r2SCAN+rVV10 predicts that C18H24N6O6S2 [P-1, triclinic] has a bulk modulus K of 17 GPa.

DFT (r2SCAN) gives SrZn3 [Cmcm] a bare plasma frequency ω_pl of 4.77 eV, a root mean square (RMS) electron velocity on the Fermi surface of 6.74 ×10⁵ m/s, a product of resistivity and mean free path of 15.5 ×10⁻¹⁶ Ω m², an ω_p,min of 3.48 eV, a largest principal plasma frequency of 5.68 eV and a ρλ product along the best axis of 11.6 ×10⁻¹⁶ Ω m².

DFT (r2SCAN) predicts that Yb2BeSi3 [Fmmm, orthorhombic] has a reflectance at 450 nm of 43 %, a reflectance at 550 nm of 44 %, a reflectance at 633 nm of 43 % and a reflectance at 650 nm of 42 %.

r2SCAN+rVV10 gives C6H16N6NiS2 [P-1, triclinic] an average Bader charge of Ni of 0.71 e, an average Bader charge of C of 0.55 e, an average Bader charge of N of -0.98 e, an average Bader charge of H of 0.15 e and an average Bader charge of S of -0.26 e.

DFT (r2SCAN) gives SrAu3In4 [P4/mmm] an E_f of -0.52 eV atom⁻¹.

DFT (r2SCAN) predicts that MgTaPd4 [C2/m] has a size of the Ta NMR quadrupolar coupling C_Q of 240 MHz and a maximum tantalum nuclear quadrupole resonance (NQR) frequency of 51.4 MHz.

GW (G₀W₀@r2SCAN) gives W2TeSe3 [P3m1] a calculated energy gap of 1.25 eV.

r2SCAN+U gives LiTiSi2O6 pyroxene a Pugh's ratio B/G of 1.90, a longitudinal sound velocity of 8.06 km/s, a S-wave velocity V_S of 4.49 km/s, an average sound velocity of 5.00 km/s, a Debye temperature of 675 K and a κ_ph,min of 2.0 W m-1 K-1.

DFT (r2SCAN) gives CsTl2GaF6 [R-3m, rhombohedral] a Ga 4s PDOS per atom integrated over occupied states of 0.4, an occupied Ga 4s band centre relative to the VBM of -5.41 eV, a Ga 4p PDOS per atom integrated over occupied states of 0.6, an occupied Ga 4p band centre relative to the VBM of -3.69 eV, a F 2p PDOS per atom integrated over occupied states of 5.6 and an occupied F 2p band centre relative to the VBM of -2.22 eV.

DFT (r2SCAN) predicts that Y6GaAs2Se3 [C2/m] has a V_zz at the Ga nucleus of 5.80 ×10²¹ V/m², a η of the EFG at Ga of 0.14, a size of the Ga NMR quadrupolar coupling C_Q of 24.0 MHz, a maximum gallium nuclear quadrupole resonance (NQR) frequency of 12.0 MHz, a V_zz at the As nucleus of 1.59 ×10²¹ V/m² and a η of the EFG at As of 0.15.

DFT (r2SCAN) gives Sc6MgFe2 [Immm, orthorhombic] an E_f of 0.01 eV atom⁻¹.

DFT (r2SCAN) predicts that Ba2LaRhO6 [Fm-3m, cubic] has a logarithmic derivative of the magnetic moment with respect to volume of 0.09 and a hydrostatic bulk modulus of 133 GPa.

DFT (r2SCAN) gives Na3RuO4 [C2/m, monoclinic] a band-gap shift per unit pressure of -15.3 meV/GPa, a calculated band gap volume deformation potential of 1.15 eV, a calculated slope of the minimum direct gap vs. ln(V/V_0) of 1.07 eV, a logarithmic derivative of the magnetic moment with respect to volume of 0.04 and a hydrostatic bulk modulus of 75.1 GPa.

DFT (r2SCAN) predicts that ordered HfIn0.5Ga0.5 [P4/mmm, tetragonal] has a bulk modulus K of 113 GPa.

r2SCAN+rVV10 gives LiTlPo [P4/nmm, tetragonal] an E_f of -0.60 eV atom⁻¹.

DFT (r2SCAN) predicts that Fe3Rh [P4/mmm, tetragonal] has an unscreened Drude plasma frequency ħω_p of 5.29 eV, a minimum unscreened plasma energy over polarizations of 5.19 eV, a lowest bulk plasmon energy of 8.82 eV, an opaque-surface solar absorptance α_sol of 39 %, a T_vis of a 10 nm film of 17 % and a bandwidth of hyperbolic dispersion of 0.00 eV.

DFT (r2SCAN) gives CmIr3P [I4mm, tetragonal] a bare plasma frequency ω_pl of 3.45 eV, a root mean square (RMS) electron velocity on the Fermi surface of 3.77 ×10⁵ m/s, a product of resistivity and mean free path of 16.9 ×10⁻¹⁶ Ω m², an ω_p,min of 2.70 eV, a largest principal plasma frequency of 3.77 eV and a ρλ product along the best axis of 14.2 ×10⁻¹⁶ Ω m².

DFT (r2SCAN) gives Y3IrAl3SnGe [P-6] an unscreened Drude plasma frequency ħω_p of 2.88 eV, a minimum unscreened plasma energy over polarizations of 2.72 eV, a lowest bulk plasmon energy of 15.13 eV, an opaque-surface solar absorptance α_sol of 53 %, a T_vis of a 10 nm film of 21 % and a bandwidth of hyperbolic dispersion of 0.00 eV.

r2SCAN+rVV10 predicts that NiZr2Te4 [Cm, monoclinic] has an elastic modulus c11 of 107 GPa, an elastic modulus c12 of 20.3 GPa, an elastic modulus c13 of 33.7 GPa, an elastic modulus c22 of 110 GPa, an elastic modulus c23 of 46.2 GPa and an elastic modulus c33 of 91.0 GPa.

DFT (r2SCAN) gives VGe [Cmcm] (remark: metallic, and in good metals electrons carry most of the heat) a Pugh's ratio B/G of 1.32, a longitudinal sound velocity of 5.84 km/s, a S-wave velocity V_S of 3.59 km/s, an average sound velocity of 3.96 km/s, a Debye temperature of 480 K and a κ_ph,min of 1.2 W m-1 K-1.

DFT (r2SCAN) gives Pd2Pt12B5 [C2/m, monoclinic] an avg. Bader vol. (Pd) of 15.2 Å^3, an avg. Bader vol. (Pt) of 16.8 Å^3 and an avg. Bader vol. (B) of 5.7 Å^3.

r2SCAN+U gives Rb2CaPu3O12 [P-1, triclinic] an avg. Bader vol. (Rb) of 28.1 Å^3, an avg. Bader vol. (Ca) of 12.1 Å^3, an avg. Bader vol. (Pu) of 13.6 Å^3 and an avg. Bader vol. (O) of 16.0 Å^3.

DFT (r2SCAN) gives Y3Mg2Au4 [Amm2] a cell volume per atom of 22.1 Å3/atom.

r2SCAN+rVV10 predicts that CsTlPbBr6 [P312, trigonal] has a calculated energy gap of 1.62 eV.

DFT (r2SCAN) gives ordered Mg0.5Zn0.5O [P3m1, trigonal] a shear modulus G of 40.8 GPa, a Young's modulus of 111 GPa, a Poisson's ratio σ of 0.36, a crystallographic density D_x of 4.73 g/cc, a hydrostatic bulk modulus of 135 GPa and a universal anisotropy of 1.6.

DFT (r2SCAN) gives Y4RhSb [P21/m, monoclinic] a nearest-neighbour Y–Rh distance of 2.68 Å and a nearest-neighbour Y–Sb distance of 3.12 Å.

DFT (r2SCAN) gives Ta6NbW5 [Immm, orthorhombic] an elastic modulus c11 of 325 GPa, an elastic modulus c12 of 193 GPa, an elastic modulus c13 of 216 GPa, an elastic modulus c22 of 351 GPa, an elastic modulus c23 of 188 GPa and an elastic modulus c33 of 327 GPa.

DFT (r2SCAN) gives SrMg2In4 [I4/mmm, tetragonal] (remark: metallic, and in good metals electrons carry most of the heat) a Pugh's ratio B/G of 3.72, a longitudinal sound velocity of 3.22 km/s, a S-wave velocity V_S of 1.43 km/s, an average sound velocity of 1.62 km/s, a Debye temperature of 163 K and a κ_ph,min of 0.39 W m-1 K-1.

DFT (r2SCAN) predicts that Cu3GeSe4 [I-42m, tetragonal] has a wavelength of the reflectance dip of 520 nm and a reflectance at the dip minimum of 21 %.

DFT (r2SCAN) gives MgMo2O7 [P21, monoclinic] a V_zz at the Mg nucleus of 3.08 ×10²¹ V/m², a η of the EFG at Mg of 0.58, a size of the Mg NMR quadrupolar coupling C_Q of 14.8 MHz and a maximum magnesium nuclear quadrupole resonance (NQR) frequency of 4.21 MHz.

r2SCAN+rVV10 predicts that C6H10INO2 [P-1, triclinic] has an elastic modulus c24 of -1.4 GPa, an elastic modulus c25 of -0.6 GPa, an elastic modulus c26 of 0.8 GPa, an elastic modulus c34 of -2.0 GPa, an elastic modulus c35 of 2.7 GPa and an elastic modulus c36 of -0.4 GPa.

DFT (r2SCAN) predicts that HfZr2Ni3PdAs4 [Pm] has an E_f of -0.84 eV atom⁻¹.